According to MACE-MPA-0 (machine-learned potential), Zr2S3Se [Imm2] has an average volume per atom of 25 A^3/atom.

According to PBEsol, a free-standing 2D crystal of SbNbTe4 (+3% uniaxial strain in its plane, at right angles to a shortest lattice vector, other dimensions held) (remark: doubtful) has a strain energy of 4.156 meV per atom.

At the PBEsol level, Zr2HfPb3O9 [Cmmm] shows an E_f of -2.6 eV atom⁻¹.

According to GW (G0W0@PBE), ZnBeSe2 [P3m1] (+4.5% shear strain between [0001] and [11-20]) has a calculated Eg^dir of 3.273 eV.